When a surface Al atom (bonded to 3 O, and to O of the adsorbate; 0.3 Å above the adsorbate-free surface's top heavy atom; one of 3 alike) beside intact adsorbed Ti(OiPr)4 on bare alpha-Al2O3 (0001) (adsorbed at a surface density of 0.73 × 10¹⁴ per cm²) is calculated with HSE06 ΔSCF on r2SCAN+rVV10 geometries (remark: its lab check passed, but had no case like this), the Al 2p3/2 binding energy shift relative to the substrate peak is -0.21 eV.